Task: estimate the PBE result for an atomically thin sheet of CrBr3.
Answer: maximum site-projected spin moment 2.776 μ_B

Task: estimate the r²SCAN result for BaFeO3 (space group Pm-3m) (no spin).
Answer: E − E_FM (reference started ferromagnetic) 1764 meV per Fe atom

Task: estimate the PBEsol result for eta2-AlCu (+2.4% biaxial strain in the (100) plane).
Answer: D(E) averaged from about 0.2 eV below to about 0.2 eV above E_F 0.224 states/eV per atom

Task: estimate the r²SCAN result for Ba2TiSnO6 (space group Pmm2) (-0.8% uniaxial strain along [001]) (remark: doubtful).
Answer: reciprocal of the direction-averaged inverse hole effective mass 1.150 m_e

Task: estimate the r²SCAN result for SnPbGe2 (space group Pmm2) (+4.5% shear strain between [010] and [100]).
Answer: D(E) averaged from about 0.2 eV below to about 0.2 eV above E_F 0.150 states/eV per atom, total energy per atom referenced to zero strain 3.422 meV atom⁻¹ and shear stress 0.798 GPa

Task: estimate the PBE result for Ge6SSe2Te3 (space group C2) (-0.5% biaxial strain in the (001) plane).
Answer: distance from Ge to its farthest first-shell neighbor 3.113 Å and perpendicular strain ε_⊥ along the (001) normal 0.356 %

Q: What does PBEsol give for Sr2NbPbO6 (space group P4/mmm) (at 12 GPa)?
A: The calculated bandgap is 0.00 eV.

Q: What does PBE give for KLaRu2O6 (space group P4/mmm) (+2.4% uniaxial strain along [001])?
A: The mean ε_trans is -0.936 %.